amorphous GaZnO_x (Ga/Zn = 1/2), Zn atom (bonded to 4 O at 1.91 to 2.09 Å), defect-free, melt-quenched sample 5 by DFT-r2SCAN (remark: such values missed their lab check; a learned potential made the glass) -> ⁶⁷Zn C_Q -14.1 MHz, quadrupolar asymmetry parameter η_Q 0.87
monoclinic hafnium oxide, complex of a Ca-for-Hf substitution and a W-for-Hf substitution (Ca_Hf–W_Hf), charge +1, spin 1/2, about C1 symmetry, nucleus: Hf with 7 O at 2.05 to 2.26 Å, 3.78 Å from the atom with the most spin by PBEsol on HSE06 geometries (remark: this charge is never the stable one) -> net unpaired spin inside the atomic Voronoi polyhedron -0.002 electrons
alpha-quartz silica in P3₂21, No. 154, complex of a C-for-Si substitution and a S-for-O substitution (C_Si–S_O), charge +1, spin 1/2, about C1 symmetry, nucleus: Si with 3 O at 1.61 Å and 1 S at 2.09 Å, 2.09 Å from the atom with the most spin by DFT-HSE06 -> net unpaired spin inside the atomic Voronoi polyhedron 0.006 electrons, l = 0 projected spin population in the atom's PAW sphere -0.003 electrons, integrated p spin density inside the atomic PAW sphere -0.006 electrons, d-projected spin magnetization within the atom's PAW sphere 0.001 electrons
one adsorbed titanium atom at a step with a triangular microfacet (B type) on the (111) surface of silver by r2SCAN+rVV10 (remark: this method missed its lab check on metal adatoms; the adatom is metastable, as it's lower once it enters or rearranges the surface) -> adsorption energy at the base of the step, with respect to an isolated atom (negative means binding) -3.431 eV
SiMe4 adsorbed on GaN(0001), with OH on three in four of the top Ga atoms and H2O on the rest, coverage 0.95 × 10¹⁴ cm⁻², molecular state by r2SCAN+rVV10 (remark: the slab has an unscreened polarization field; the surface is metastable, as it has a lower form) -> surface deformation energy 0.02 eV, E_def(adsorbate) 0.01 eV, interaction energy of the strained adsorbate and surface in the distortion/interaction analysis -0.41 eV, change in nonlocal dispersion energy on adsorption -0.27 eV
single interstitial K atom in a-TaC, optimized from starting points in the largest free-volume pockets, avg. over sites by PBEsol on r2SCAN geometries (remark: the same calculation in r2SCAN missed its lab check; a learned potential made the glass; an estimate, as the glass settled further at some sites; the glass settled further at some sites; other atoms move most in some hops; single hops understate the barrier to diffusion) -> saddle-point energy of the lowest-barrier hop relative to bulk K 4.35 eV
reaction Mo((CH3)3CN)2(N(CH3)2)2(g) + 2 SiH3Cl(g) → MoSi2(s) + 2 (CH3)3CNH2(g) + 2 CH3NCH2(g) + H2(g) + 2 HCl(g) by rev-vdW-DF2 (remark: this method missed its lab check, putting depositions too far uphill) -> reaction energy (electronic) 0.59 eV, Gibbs free energy change at 200 °C for gaseous reactants and products each at 1 bar -1.96 eV, Gibbs free energy change at 300 °C for gaseous reactants and products each at 1 bar -2.48 eV, Gibbs free energy change at 400 °C for gaseous reactants and products each at 1 bar -3.01 eV
the reaction SiH4* → SiH3* + H* on Si-terminated PtSi(011) (axes b < a < c) precovered with 17.7 Pt per nm², 1.58 nm² cell by r2SCAN+rVV10//rev-vdW-DF2 (remark: the same calculation in rev-vdW-DF2 missed its lab check on clean surfaces' barriers; the saddle has no imaginary mode on a rigid slab; it binds differently on the clean surface) -> TS energy shift, covered minus clean surface, gas-referenced -0.36 eV
TiSi in Pnma, Be migration by the interstitial mechanism, axes b < c < a by RPBE on r2SCAN geometries (remark: not checked against measurements) -> energy barrier for migration parallel to [010] 2.06 eV, E_m (3D) 2.46 eV, dissolution energy of Be at the rate-limiting saddle point (reference: bulk beryllium) 3.96 eV
clean (0001) surface of β-Si₃N₄, C atom (bonded to 3 H and N; C-N 1.50 Å; one of 3 alike) of intact adsorbed Hf(NEtMe)4, adsorbate coverage of 0.67 per nm² by PBEsol ΔSCF on r2SCAN+rVV10 geometries (remark: its lab check passed, but had no case like this; the surface is metastable, as it has a lower form; partly dissociated, with a bond stretched by over 18%) -> BE(C 1s) relative to E_vac of the surface prior to adsorption (single-line experimental calibration) 291.11 eV
adsorbate-free rutile GeO₂(110), etch step CF4(g) → CF3 (on 1 O) + F (on 1 Ge) (CF4 breaking its C-F bond), cell area 1.07 nm² by r2SCAN+rVV10 (remark: sensitive to the slab's thickness; charges from the smooth valence density) -> summed Bader partial charge of the atoms supplied by the gas (transition state) 0.05 e, sum of the Bader charges of the atoms from the gas phase (products adsorbed) -0.14 e
(1̄11) facet of HfF₄, reaction Hf(hfac)4* → Hf vacancy + Hf(hfac)4(g) at a top Hf atom (originally bonded to 6 F), 1.78 nm² supercell by rev-vdW-DF2//r2SCAN+rVV10 (remark: not checked against measurements; a state may be metastable) -> desorption energy (E_des) of the etch product 0.91 eV
Al₂O₃ (amorphous) on Ga₂O₃(2̄01) (β phase), O atom (bonded to 3 Ga at 1.82 to 1.98 Å; 4.4 Å from the defect's centre; 5.9 Å into the β-Ga2O3 from the interface) at an O vacancy with added 2 H (charge +4; 2.5 Å into the β-Ga2O3 from the interface) in a stack by PBEsol ΔSCF on HSE06 geometries (remark: atoms' shifts narrowly missed their lab check; one small model of the interface; the glass has partly ordered; includes a wider rearrangement of the stack; atoms move off their sites; the passivant doesn't stay bonded at the defect) -> O 1s CLS vs. the same atom with the defect absent 0.65 eV, contribution of initial-state effects to the oxygen 1s XPS shift compared with the same atom without the defect 0.71 eV, O 1s ΔBE, final-state part (with defect minus without, same atom) -0.06 eV
transition state in the aqueous cleavage of the Ge-H bond of GeH(SiH3)2-H (a cluster model of SiGe) by water (helped by H3PO4), 3 further explicit waters, etchant at 1 mol/L, direct path with no adduct; at this point: Ge-O forms, Ge-H breaks and H transfer by B3LYP-D4/C-PCM -> r(Ge–H_leaving) 1.844 Å, imag. freq. (abs. value) 649 1/cm, incipient Ge–O bond length 2.305 Å, angle between the incoming and leaving groups at the reaction center 173 degrees
AlN(0001), with three F for every four top Al atoms, C atom (bonded to 3 H and Si, and to Al of the surface) of intact adsorbed SiMe3(NMe2), coverage 1.00 per nm² by HSE06 ΔSCF on r2SCAN+rVV10 geometries (remark: not checked against measurements; the slab has an unscreened polarization field; a bond of the surface opens) -> C 1s core-level shift relative to C bonded to 3 H and one Si in gas-phase SiMe3(NMe2) 0.72 eV
reaction H2O2* → 2 OH* on Ir(111) precovered with 2.5 Me-amd per nm², 1.61 nm² cell, Me-amd: N,N'-dimethylacetamidinate by harmonic transition-state theory on r2SCAN+rVV10//rev-vdW-DF2 (remark: the same calculation in rev-vdW-DF2 missed its lab check on clean surfaces' barriers; any barrier to entering the layer is left out) -> log10 of the reactive sticking probability at 300 °C, assuming no blocking by the layer 0.0